Calculated properties

Pd5BiAs (space group P4/mmm) by r²SCAN => computed band gap Eg 0.00 eV
Ba3Sc(CO3)F7 (space group Pnma), no spin by HSE06+D3 => computed band gap Eg 7.21 eV
zirconium nitride fluoride (ZrNF) (space group P2_1/c) by G0W0 with spin-orbit coupling => computed band gap Eg 3.53 eV
indium monoselenide (InSe) (space group I4/mmm) by HSE06 => computed band gap Eg 0.09 eV [experiment: InSe (rhombohedral, R3m): band gap 1.32 eV (indirect)]